First-principles data

## MgPt2 (space group Fd-3m), neutral Mg vacancy
DFT (r2SCAN) results
vacancy-induced change in total magnetic moment: 0.00 μ_B